a-InGaZnO₄ (cooling rate 270 K/ps), Zn atom (bonded to 4 O; 3.79 Å from the defect) at interstitial H (charge -1; as a hydroxyl; nearest metals Ga at 2.6 Å, Zn at 2.6 Å, Ga at 2.7 Å, Zn at 2.7 Å and In at 3.0 Å); LAK on r²SCAN geometries (remark: such values missed their lab check; a learned potential made the glass; it may ionize in a larger cell; metals trap two of the electrons, and in HSE06 such forms are almost never as stable as charge +1; includes a lasting rearrangement of the glass); ⁶⁷Zn quadrupolar coupling constant C_Q 30.4 MHz